First-principles data

PET-OMat-S (machine-learned potential) run on B4P2AsSb (R3m, #160) finished: lowest optical phonon at the zone centre (negative if imaginary) = 94.39 cm⁻¹, mean lattice thermal conductivity at 300 K = 139.9 W/(m K), lattice thermal conductivity across the c axis at 300 K = 179.6 W/(m K), lattice thermal conductivity along the c axis at 300 K = 60.60 W/(m K), mean lattice thermal conductivity at 300 K with a single isotope of each element = 158.4 W/(m K)
DFT-PBEsol run on cubic aluminum monophosphide, +1.2% uniaxial strain along [111] finished: lowest optical phonon at the zone centre (negative if imaginary) = 428.1 cm⁻¹, mean electronic relative permittivity = 8.337, long-wavelength refractive index (mean over directions) = 2.887, birefringence (extraordinary less ordinary index) = 0.016 [experimental value: unstrained AlP (F-43m): electronic permittivity = 7.54; unstrained AlP (zincblende, F-43m): refractive index = 3 (at 500 nm)]
MACE-MPA-0 (machine-learned potential) run on LiK3S2 (P-4m2, #115) finished: lowest optical phonon at the zone centre (negative if imaginary) = -111.2 cm⁻¹
DFT-PBEsol run on Mg2InPN4 (Pmn2_1, #31) finished: lowest optical phonon at the zone centre (negative if imaginary) = 106.8 cm⁻¹, mean electronic relative permittivity = 5.108, long-wavelength refractive index (mean over directions) = 2.260
hybrid DFT (HSE06) run on CaCo2SiGe (I4mm, #107) finished: lowest optical phonon at the zone centre (negative if imaginary) = 200.2 cm⁻¹
DFT-PBEsol run on Y2PdAg (Fm-3m, #225) finished: lowest optical phonon at the zone centre (negative if imaginary) = 57.34 cm⁻¹
PET-OMat-S (machine-learned potential) run on La3Al2 (Immm, #71) finished: lowest optical phonon at the zone centre (negative if imaginary) = 45.26 cm⁻¹
PET-MAD-S 1.6 (machine-learned potential) run on W2AlC (P6_3/mmc, #194), -1.5% biaxial strain in the (10-10) plane finished: lowest optical phonon at the zone centre (negative if imaginary) = 56.00 cm⁻¹
DFT (r2SCAN) run on β1-Cu3Al, +1.5% uniaxial strain along [111], other dimensions held finished: lowest optical phonon at the zone centre (negative if imaginary) = 151.4 cm⁻¹
DFT-PBEsol run on TaMoRu4Rh2 (P4/mmm) finished: lowest optical phonon at the zone centre (negative if imaginary) = 125.2 cm⁻¹, resistivity from phonons at 300 K (in the basal plane) = 14.50 μΩ cm, resistivity from phonons at 300 K (along c) = 13.65 μΩ cm, electron-phonon coupling constant λ = 0.552, electrons' mean free path at 300 K = 6.541 nm
DFT-PBEsol run on TaNbCuAl3 (R3m, #160) finished: lowest optical phonon at the zone centre (negative if imaginary) = 121.4 cm⁻¹
r2SCAN+D3(BJ) run on TaWTi2S8 (P3m1, #156) finished: lowest optical phonon at the zone centre (negative if imaginary) = 16.49 cm⁻¹